Crystal & Method & Remark & Result \\
\hline
an adatom of N on free-standing monolayer 2H-MoSe2 & HSE06 & the same atoms are lower as another defect; not checked against measurements & formation energy when neutral (from N2 gas) 4.75 eV \\
H on Se's site in free-standing monolayer 2H-WSe2 & HSE06 & not checked against measurements & formation energy when neutral (from H2 gas and solid Se) 2.64 eV \\
Hf on S's site in free-standing monolayer 2H-WS2 & r²SCAN+rVV10 & a lower bound, as the guest's own compounds aren't counted; not checked against measurements & formation energy when neutral (W-rich, with Hf from hcp Hf) 2.11 eV; formation energy when neutral (S-rich, with Hf from hcp Hf) 3.39 eV \\
Ti on Hf's site in free-standing monolayer 1T-HfS2 & r²SCAN+rVV10 & not checked against measurements & formation energy when neutral (from hcp Ti and hcp Hf) 1.03 eV \\